We ran PBE on a (110) slab of Pb4PtRh (space group No. 67) (10.1 Å film) and found that its E_surf is 0.51 J m-2.
We ran PBE on a (11-20) slab of Ga2Y (space group No. 191) (4.2 Å film) and found that its E_surf is 1.15 J m-2.
When a (11-20) slab of WTiN (space group No. 156) (6.0 Å film) is calculated with PBE, the E_surf is 2.63 J m-2.
We ran vdW-DF-C09 on a (110) slab of GaAgAuCo (space group No. 99) (8.2 Å film) (remark: doubtful: it includes the strain energy of another functional's geometry) and found that its E_surf is 1.61 J m-2.
We ran PET-OMAD-S (machine-learned potential) on a (010) slab of Mo2WTa3 (space group No. 38) (6.4 Å film) and found that its E_surf is 3.46 J m-2.
When a (100) slab of NiFeYSi2 (space group No. 119) (7.7 Å film) is calculated with PET-OMat-S (machine-learned potential), the E_surf is 1.88 J m-2.
We ran PET-MAD-S 1.6 (machine-learned potential) on the (11-20) surface of PbCdSeTe (space group R3m) (8.7 Å film) and found that its E_surf is 0.23 J m-2.
We ran MACE-MPA-0 (machine-learned potential) on a (10-10) slab of NiAs-type titanium(II) sulfide (8.3 Å film) and found that its E_surf is 0.95 J m-2.
When the (11-20) surface of ZrTiN2 (space group R-3m) (9.4 Å film) is calculated with optB88-vdW (remark: doubtful: it includes the strain energy of another functional's geometry), the E_surf is 2.88 J m-2.
We ran r2SCAN on the (001) surface of NaLuO2 (space group I41/amd) (10.1 Å film) (remark: doubtful: it includes the strain energy of another functional's geometry) and found that its E_surf is 0.97 J m-2.
When a (010) slab of Al3Ga2P4As (space group No. 8) (7.8 Å film) is calculated with PBEsol, the E_surf is 0.89 J m-2.
We ran vdW-DF-cx on a (100) slab of Al5P3As2 (space group No. 44) (7.9 Å film) (remark: doubtful: it includes the strain energy of another functional's geometry) and found that its E_surf is 1.02 J m-2.
When the (001) surface of BaHgPb (space group C2/m) (18.3 Å film) is calculated with PBEsol, the E_surf is 0.48 J m-2.
When the (11-20) surface of InGaN2 (space group R3m) (6.8 Å film) is calculated with PBE, the E_surf is 1.23 J m-2.
When a (11-20) slab of TiZrGe2 (space group No. 187) (4.0 Å film) is calculated with PBE, the E_surf is 1.67 J m-2.
When a (010) slab of Ga2Li2Se3S (space group No. 8) (7.9 Å film) is calculated with PBEsol, the E_surf is 0.22 J m-2.
When a (110) slab of AgMg (space group No. 221) (4.6 Å film) is calculated with MACE-MPA-0 (machine-learned potential), the E_surf is 0.76 J m-2.
We ran r2SCAN on a (100) slab of Sn2Pb3SeTe4 (space group No. 107) (6.7 Å film) (remark: doubtful: it includes the strain energy of another functional's geometry) and found that its E_surf is 0.39 J m-2.
When a (110) slab of CoRuSi2 (space group No. 123) (6.1 Å film) is calculated with PBEsol, the E_surf is 1.45 J m-2.
We ran LDA on a (10-10) slab of TaGeC2 (space group No. 186) (11.3 Å film) and found that its E_surf is 1.92 J m-2.
When a (100) slab of ZrO2 (zirconium oxide) (space group No. 137) (21.7 Å film) is calculated with PBE, the E_surf is 0.88 J m-2. As measured, ZrO2 (tetragonal, P42/nmc) has a mean surface energy of 0.9 J/m² (powder, nanostructure, surface enthalpy, nanocrystalline, area from XRD crystallite size, oxide melt solution calorimetry).
We ran PET-OMat-S (machine-learned potential) on a (110) slab of GaLiNaH2 (space group No. 107) (8.5 Å film) and found that its E_surf is 0.22 J m-2.
When a (110) slab of zinc-blende indium(III) phosphide (space group No. 216) (4.2 Å film) is calculated with r2SCAN, the E_surf is 0.59 J m-2. Measurements on it find a surface energy of 0.86 J/m² (single crystal, (110) face, indentation bend fracture).
When a (010) slab of VNbO5 (space group No. 8) (3.7 Å film) is calculated with r2SCAN, the E_surf is 0.58 J m-2.